r²SCAN predicts that the Mössbauer hyperfine parameters of 193Ir in Dy4Ir7Ge6 (space group Im-3m) has an average Mössbauer isomer shift (IS) referenced to iridium metal of -0.18 mm/s.
r²SCAN gives the 193Ir Mössbauer spectrum of Sc6IrGa2 (space group Immm) an average Mössbauer isomer shift (IS) referenced to iridium metal of 1.75 mm/s.
r²SCAN predicts that the 193Ir Mössbauer spectrum of VIr2Pd (space group Ama2) has an average Mössbauer isomer shift (IS) referenced to iridium metal of 0.72 mm/s.
r²SCAN predicts that the Mössbauer hyperfine parameters of 193Ir in La2CoIr3Ge4 (space group P-4m2) has an average Mössbauer isomer shift (IS) referenced to iridium metal of 0.53 mm/s.
r²SCAN predicts that the Mössbauer hyperfine parameters of 193Ir in PuIr2Si2 (space group P4/nmm) has an average Mössbauer isomer shift (IS) referenced to iridium metal of 0.71 mm/s.
r²SCAN predicts that the Mössbauer hyperfine parameters of 193Ir in ZrIr5Al4 (space group P4/mmm) has an average Mössbauer isomer shift (IS) referenced to iridium metal of -0.09 mm/s.
r²SCAN gives the Mössbauer hyperfine parameters of 193Ir in W2Rh3Ir3 (space group Pm) an average Mössbauer isomer shift (IS) referenced to iridium metal of 0.71 mm/s.
r²SCAN gives the Mössbauer hyperfine parameters of 193Ir in Rh2Ir3Pt2 (space group Cmmm) an average Mössbauer isomer shift (IS) referenced to iridium metal of 0.24 mm/s.
r²SCAN gives the 193Ir Mössbauer spectrum of NbWIr6 (space group P4/mmm) an average Mössbauer isomer shift (IS) referenced to iridium metal of 0.44 mm/s.
r²SCAN gives the Mössbauer hyperfine parameters of 193Ir in Ir3PdAl4 (space group P4/mmm) an average Mössbauer isomer shift (IS) referenced to iridium metal of -0.34 mm/s.
r²SCAN gives the Mössbauer hyperfine parameters of 193Ir in Ba4MgIr3O12 (space group R-3m) an average Mössbauer isomer shift (IS) referenced to iridium metal of -0.31 mm/s.
r²SCAN gives the Mössbauer hyperfine parameters of 193Ir in V4MnIr5 (space group P4/mmm) an average Mössbauer isomer shift (IS) referenced to iridium metal of 1.23 mm/s.